{"compound": "F-terminated monoclinic HfO2(001) (7.6 bridging F/nm²)", "system": "surface Hf atom (bonded to 4 O and 2 F, and to F of the adsorbate; 1.0 Å below the adsorbate-free surface's top heavy atom) beside intact adsorbed SiF4, coverage 0.95 per nm²", "method": "r2SCAN+rVV10", "remark": "one of several forms of this termination; the surface is metastable, as it has a lower form; at best metastable, as a reacted form is lower", "shortest Hf–O bond length [Å]": 2.02, "distance from Hf to its farthest bonded O neighbor [Å]": 2.27, "shortest Hf–F bond length [Å]": 2.07, "distance from Hf to its farthest bonded F neighbor [Å]": 2.12, "Hf–F bond length to the adsorbate [Å]": 2.23}